First-principles data

compound & case & method & N(E) within ~0.2 eV of E$_{F}$ [states/eV per atom] & spin polarization near the Fermi level [%] & largest on-site spin moment [μ_B] & interlayer binding energy E$_{b}$ of the two sheets [J/m²] \\
\hline
MnSeTe & sheet, double layer, interlayer rotation 180°, Se–Se eclipsed across the interface & r2SCAN+rVV10 & 0.341 & 76.69 & 3.578 & 0.367 \\